Simulation summary

Crystal & System & Method & Remark & Result \\
\hline
a-In–Ga–Zn–O with cation ratio In:Ga:Zn = 4:1:1 & O atom (bonded to 2 In and 2 Zn at 1.97 to 2.14 Å), defect-free, melt-quenched sample 3 & DFT-r2SCAN & such values missed their lab check; a learned potential made the glass & NQCC C_Q for ¹⁷O -1.33 MHz; EFG tensor asymmetry 0.29 \\
a-In–Ga–Zn–O with cation ratio In:Ga:Zn = 3:1:2 & O atom (bonded to 2 In and 1 Ga; 3.24 Å from the defect) at an O vacancy holding one H (charge -1; as H on metal; the missing O was bonded to 2 In and 1 Ga; nearest metals In at 2.0 Å, In at 2.3 Å, Ga at 2.4 Å, Ga at 3.0 Å and Zn at 3.5 Å) & DFT-r2SCAN & such values missed their lab check; a learned potential made the glass; metals trap two of the electrons, and in HSE06 such forms are almost never as stable as charge +1 & NQCC C_Q for ¹⁷O 6.47 MHz; EFG tensor asymmetry 0.23 \\
a-InZnO (In:Zn = 5:1) & O atom (bonded to 3 In and 1 Zn; 3.26 Å from the defect) at an O vacancy holding two H (charge +2; as one H on metal and a hydroxyl; the missing O was bonded to 4 In and 1 Zn; nearest metals Zn at 2.0 Å, In at 2.3 Å, In at 2.6 Å, In at 2.7 Å and In at 2.8 Å) & HSE06 on r2SCAN geometries & such values missed their lab check; a learned potential made the glass; the sign means little, as η is near 1 & NQCC C_Q for ¹⁷O -1.69 MHz \\
InGaZnO4 (amorphous) & O atom (bonded to 2 In and 1 Ga; 2.82 Å from the defect) at an O vacancy (charge 0; the missing O was bonded to 3 In and 1 Zn; nearest metals In at 1.5 Å, In at 2.0 Å, In at 2.4 Å, Zn at 2.5 Å and Zn at 3.1 Å) & HSE06 on r2SCAN geometries & such values missed their lab check; a learned potential made the glass & NQCC C_Q for ¹⁷O 3.72 MHz \\
amorphous In-Ga-Zn oxide (In:Ga:Zn = 1:1:2) & O atom (neighbours Zn at 1.83 Å (which has 3 O), Zn at 1.92 Å (4 O), In at 2.10 Å (4 O); 3.96 Å from the defect) at an O vacancy holding one H (charge -1; as H on metal; the missing O was bonded to 3 In and 1 Zn; nearest metals Zn at 1.9 Å, In at 2.2 Å, In at 2.6 Å, In at 3.1 Å and Zn at 3.7 Å) & HSE06 on r2SCAN geometries & such values missed their lab check; a learned potential made the glass; metals trap two of the electrons, and in HSE06 such forms are almost never as stable as charge +1; includes a lasting rearrangement of the glass & NQCC C_Q for ¹⁷O 4.34 MHz; EFG tensor asymmetry 0.21 \\
a-InGaO (In:Ga = 1:1) & O atom (bonded to 2 In and 2 Ga; 3.82 Å from the defect) at an O vacancy (charge +2; the missing O was bonded to 3 In and 1 Ga; nearest metals Ga at 2.0 Å, In at 2.3 Å, In at 2.5 Å, In at 2.7 Å and In at 3.3 Å) & DFT-r2SCAN & such values missed their lab check; a learned potential made the glass & NQCC C_Q for ¹⁷O 1.58 MHz; EFG tensor asymmetry 0.63 \\
a-In–Ga–Zn–O with cation ratio In:Ga:Zn = 10:1:1 & O atom (bonded to 3 In; 3.98 Å from the defect) at an O vacancy (charge +2; the missing O was bonded to 4 In; nearest metals In at 2.1 Å, In at 2.3 Å, In at 2.7 Å, In at 2.9 Å and In at 3.2 Å) & DFT-r2SCAN & such values missed their lab check; a learned potential made the glass & NQCC C_Q for ¹⁷O 3.66 MHz; EFG tensor asymmetry 0.65 \\
a-In–Ga–Zn–O with cation ratio In:Ga:Zn = 4:2:3 & O atom (bonded to 1 In and 2 Ga; 3.26 Å from the defect) at an O vacancy (charge +2; the missing O was bonded to 1 Ga and 2 Zn; nearest metals Zn at 2.0 Å, Ga at 2.1 Å, Zn at 2.3 Å, In at 3.5 Å and Ga at 3.6 Å) & LAK on r2SCAN geometries & such values missed their lab check; a learned potential made the glass & NQCC C_Q for ¹⁷O 4.05 MHz \\
amorphous In-Ga-Zn oxide (In:Ga:Zn = 3:1:1) & O atom (bonded to 3 In and 1 Ga; to 2 In and 1 Ga without the defect; 2.85 Å from the defect) at an O vacancy (charge 0; the missing O was bonded to 3 In and 1 Ga; nearest metals In at 2.1 Å, In at 2.1 Å, Ga at 2.2 Å, In at 2.4 Å and In at 2.6 Å) & LAK on r2SCAN geometries & such values missed their lab check; a learned potential made the glass; it may ionize in a larger cell & NQCC C_Q for ¹⁷O 1.84 MHz \\
a-InGaO (In:Ga = 3:1) & O atom (bonded to 4 In; 2.40 Å from the defect) at interstitial H (charge +1; as a hydroxyl; nearest metals In at 2.6 Å, In at 2.6 Å, Ga at 2.8 Å, In at 2.8 Å and In at 3.2 Å) & DFT-r2SCAN & such values missed their lab check; a learned potential made the glass; includes a lasting rearrangement of the glass & NQCC C_Q for ¹⁷O -1.86 MHz; EFG tensor asymmetry 0.28 \\
a-In–Ga–Zn–O with cation ratio In:Ga:Zn = 2:2:1 & O atom (bonded to 3 In and 1 Zn at 2.09 to 2.19 Å), defect-free, melt-quenched sample 6 & HSE06 on r2SCAN geometries & such values missed their lab check; a learned potential made the glass & NQCC C_Q for ¹⁷O 2.46 MHz \\
amorphous In-Ga oxide (In:Ga = 1:5) & O atom (bonded to 3 Ga; 3.80 Å from the defect) at interstitial H (charge -1; as H on metal; nearest metals Ga at 1.7 Å, Ga at 1.8 Å, Ga at 2.3 Å, Ga at 2.8 Å and In at 3.3 Å) & DFT-r2SCAN & such values missed their lab check; a learned potential made the glass; usually not the lowest form at this charge & NQCC C_Q for ¹⁷O 5.48 MHz; EFG tensor asymmetry 0.30 \\
a-In–Ga–Zn–O with cation ratio In:Ga:Zn = 2:1:2 & O atom (bonded to 2 In and 2 Zn; 3.35 Å from the defect) at interstitial H (charge +1; as a hydroxyl; nearest metals Ga at 2.3 Å, Zn at 2.4 Å, Ga at 2.5 Å, Ga at 2.9 Å and In at 3.3 Å) & LAK on r2SCAN geometries & such values missed their lab check; a learned potential made the glass; includes a lasting rearrangement of the glass & NQCC C_Q for ¹⁷O -2.27 MHz \\
a-InZnO (In:Zn = 1:1) & O atom (bonded to 2 In and 1 Zn at 2.07 to 2.27 Å), defect-free, melt-quenched sample 3 & LAK on r2SCAN geometries & such values missed their lab check; a learned potential made the glass; the sign means little, as η is near 1 & NQCC C_Q for ¹⁷O -3.42 MHz \\
a-InZnO (In:Zn = 1:3) & O atom (bonded to 2 In and 2 Zn; 3.36 Å from the defect) at an O vacancy (charge +2; the missing O was bonded to 2 In and 2 Zn; nearest metals In at 1.6 Å, Zn at 2.8 Å, In at 2.8 Å, Zn at 3.2 Å and Zn at 3.2 Å) & HSE06 on r2SCAN geometries & such values missed their lab check; a learned potential made the glass; includes a lasting rearrangement of the glass & NQCC C_Q for ¹⁷O -2.52 MHz \\
a-In–Ga–Zn–O with cation ratio In:Ga:Zn = 2:1:3 & O atom (bonded to 2 In and 2 Zn; 3.22 Å from the defect) at an O vacancy (charge 0; the missing O was bonded to 2 In and 1 Zn; nearest metals Zn at 1.7 Å, In at 1.9 Å, In at 2.1 Å, In at 3.3 Å and Zn at 3.5 Å) & DFT-r2SCAN & such values missed their lab check; a learned potential made the glass; it may ionize in a larger cell & NQCC C_Q for ¹⁷O -1.83 MHz; EFG tensor asymmetry 0.60 \\